FeNi9Si2 in P4/mmm, No. 123 / r2SCAN / lightness (L*): 86 / a*: 0.00 / b*: 4 / metric chroma C*ab: 4
La3Pt2ZnIn3 in P-62m, No. 189 / r2SCAN / lightness (L*): 79 / a*: 1 / b*: 7 / metric chroma C*ab: 7
Sr3LaPd4 in P4/mmm, No. 123 / r2SCAN / lightness (L*): 79 / a*: 0.00 / b*: 9 / metric chroma C*ab: 9
LaSnOTe2 in P4/nmm, No. 129 / r2SCAN+rVV10 / lightness (L*): 68 / a*: -13 / b*: 11 / metric chroma C*ab: 17
Sr3Ni4Ga2 in C2/m / r2SCAN / lightness (L*): 77 / a*: 1 / b*: 1 / metric chroma C*ab: 2
SrLa2InN in P4/mmm / r2SCAN+rVV10 / lightness (L*): 75 / a*: 1 / b*: 4 / metric chroma C*ab: 4
La3Mg2Pd3 in P63/mcm / r2SCAN / lightness (L*): 80 / a*: -7 / b*: 14 / metric chroma C*ab: 16
ZrIrPdAl in F-43m, No. 216 / r2SCAN / lightness (L*): 68 / a*: 1 / b*: 4 / metric chroma C*ab: 5